DFT results

compound, case, method, remark, result
a-In–Ga–Zn–O with cation ratio In:Ga:Zn = 5:1:3, "O atom (bonded to 4 In; 3.99 Å from the defect) at interstitial H (charge -1; as a hydroxyl; nearest metals Zn at 2.6 Å, Zn at 2.6 Å, In at 2.6 Å, In at 2.6 Å and Ga at 2.7 Å)", LAK on r2SCAN geometries, "such values missed their lab check; a learned potential made the glass; metals trap two of the electrons, and in HSE06 such forms are almost never as stable as charge +1; includes a lasting rearrangement of the glass", ¹⁷O quadrupolar coupling constant C_Q 2.31 MHz
amorphous ternary oxide containing gallium and zinc in a mole ratio of 1 to 1, "O atom (bonded to 1 Ga and 3 Zn at 1.84 to 2.10 Å), defect-free, quenched sample 6", r2SCAN, such values missed their lab check; a learned potential made the glass, ¹⁷O quadrupolar coupling constant C_Q -1.47 MHz; electric field gradient asymmetry parameter 0.18
amorphous ternary oxide containing indium and zinc in a mole ratio of 1 to 2, "O atom (bonded to 2 In and 1 Zn at 2.02 to 2.18 Å), defect-free, quenched sample 5", HSE06 on r2SCAN geometries, such values missed their lab check; a learned potential made the glass, ¹⁷O quadrupolar coupling constant C_Q 1.93 MHz
a-InGaZnO₄ at a low density of 5.53 g/cm³, "O atom (bonded to 3 In; to 4 In without the defect; 2.58 Å from the defect) at an O vacancy with one H 3.2 Å away (charge -1; as H on metal; the missing O was bonded to 3 In and 1 Ga; the metals nearest to the vacant site are Zn at 1.4 Å, In at 1.8 Å, In at 2.3 Å, Ga at 3.0 Å and Ga at 3.5 Å)", LAK on r2SCAN geometries, "such values missed their lab check; a learned potential made the glass; metals trap two of the electrons, and in HSE06 such forms are almost never as stable as charge +1; includes a lasting rearrangement of the glass", ¹⁷O quadrupolar coupling constant C_Q 4.71 MHz